{"compound": "chalcopyrite CdGeAs2", "system": "Ag at the Ge position, 1 in 8", "method": "GGA-PBEsol", "substitution energy [eV]": 1.8}